According to PBE, a neutral P interstitial in Ga5Al2PAs6 (space group R3m) (42-atom cell) has a largest shift of a host atom of 0.819 Å.

At the PBEsol level, a neutral O vacancy (site 2 of 2) in HfZrSi2O8 (space group I-4m2) (36-atom cell) shows a largest shift of a host atom of 0.251 Å.

According to PBEsol, a neutral Si interstitial in BaSi2 (space group P6/mmm) (36-atom cell) has a largest shift of a host atom of 0.418 Å.

At the PBEsol level, a neutral H interstitial (H_i) in WB4 (space group No. 71) (40-atom cell) shows a largest shift of a host atom of 0.096 Å.

At the PBEsol level, neutral interstitial N (N_i) in δ-MoN (space group No. 186) (32-atom cell) shows a largest shift of a host atom of 0.336 Å.

At the PBE level, a neutral H interstitial (H_i) in MgZn5O6 (space group No. 8) (24-atom cell) shows a largest shift of a host atom of 0.762 Å.

According to PBEsol, neutral interstitial Ge (Ge_i) in ordered Sn0.25Ge0.75 (space group No. 156) (36-atom cell) (remark: doubtful: the cell, or its vacuum, may be too small for this result) has a largest shift of a host atom of 2.228 Å.

At the r²SCAN level, a neutral Cu interstitial (Cu_i) in B4 MgO (36-atom cell) shows a largest shift of a host atom of 0.152 Å.

At the PBE+D3(BJ) level, a neutral Hf interstitial in HfSn3S8 (space group P1) (48-atom cell) shows a largest shift of a host atom of 3.556 Å.

At the r²SCAN level, a neutral H interstitial in Si3C (space group Imm2) (40-atom cell) shows a largest shift of a host atom of 0.062 Å.

At the r²SCAN level, neutral interstitial B (B_i) in ThRu2B2 (space group No. 70) (30-atom cell) shows a largest shift of a host atom of 0.858 Å.

According to PBE, a neutral H interstitial (H_i) in ordered Ge0.25Si0.75 (space group No. 11) (32-atom cell) has a largest shift of a host atom of 0.446 Å.

At the PBE level, a neutral Li interstitial (Li_i) in ordered Ge0.25Si0.75O2 (space group No. 65) (24-atom cell) shows a largest shift of a host atom of 0.177 Å.

According to rev-vdW-DF2, a neutral F interstitial (F_i) in ordered WS1.5Se0.5 (space group No. 156) (24-atom cell) has a largest shift of a host atom of 0.491 Å.

According to r²SCAN, a neutral Cu interstitial (Cu_i) in ordered Mg0.5Cd0.5SnO3 (space group No. 146) (40-atom cell) has a largest shift of a host atom of 0.315 Å.

According to PBE, a neutral C interstitial (C_i) in D88 V5Si3 (32-atom cell) has a largest shift of a host atom of 0.062 Å.

According to PBE, a neutral vacancy on the C sublattice (V_C) (next to 1 Si) in GeSi3C3Sn (space group No. 156) (32-atom cell) has a largest shift of a host atom of 0.170 Å.

At the PBEsol level, neutral interstitial C (C_i) in TiSi4C5 (space group No. 160) (40-atom cell) shows a largest shift of a host atom of 0.371 Å.

At the PBEsol level, a neutral Xe interstitial (Xe_i) in HfWO5 (space group No. 26) (28-atom cell) shows a largest shift of a host atom of 0.532 Å.

At the PBEsol level, a neutral Cu interstitial (Cu_i) in SrCd2As2 (space group No. 164) (under +1.2% of biaxial strain in the (0001) plane (on the ordered crystal's own axes), 30-atom cell) shows a largest shift of a host atom of 0.218 Å.

At the PBEsol level, a neutral H interstitial (H_i) in anticotunnite Rb2S (24-atom cell) shows a largest shift of a host atom of 0.255 Å.

According to PBEsol, a neutral vacancy on the O sublattice (V_O) (site 4 of 5) in In2GeSiO7 (space group No. 8) (33-atom cell) has a largest shift of a host atom of 0.287 Å.

According to PBE, a neutral In interstitial in In2AsSb (space group P3m1) (36-atom cell) has a largest shift of a host atom of 0.210 Å.

At the r²SCAN level, a neutral vacancy on the O sublattice (V_O) (site 6 of 6) in ordered Hf0.25Zr0.75O2 (space group No. 25) (24-atom cell) shows a largest shift of a host atom of 0.121 Å.

At the PBEsol level, neutral interstitial H (H_i) in rock-salt RbH (space group No. 225) (32-atom cell) shows a largest shift of a host atom of 1.244 Å.

According to PBEsol, a neutral O interstitial (O_i) in Al2B4PN5 (space group No. 21) (24-atom cell) has a largest shift of a host atom of 0.700 Å.

According to PBE, neutral interstitial Ga (Ga_i) in GaAl5N6 (space group No. 8) (36-atom cell) has a largest shift of a host atom of 0.815 Å.

According to PBEsol, a neutral Cu interstitial in Li16TaNbP8O (space group R3) (27-atom cell) has a largest shift of a host atom of 2.143 Å.

According to r²SCAN, neutral interstitial N (N_i) in VMoN2 (space group No. 164) (36-atom cell) has a largest shift of a host atom of 0.623 Å.

At the PBEsol level, a neutral H interstitial (H_i) in NaGaO2 (space group No. 166) (28-atom cell) shows a largest shift of a host atom of 0.333 Å.

At the PBE+D3(BJ) level, a neutral S interstitial in In2SeS (space group P-6m2) (32-atom cell) shows a largest shift of a host atom of 2.152 Å.

According to PBE, a neutral H interstitial in scheelite-type LuVO4 (space group I41/a) (24-atom cell) has a largest shift of a host atom of 0.272 Å.